Calculated properties

crystal; space group; theory; atomic volume [Å³ per atom]
BaPtSn; P-6m2; PBEsol; 29.0
Ge7Si; P3m1; r2SCAN; 22.4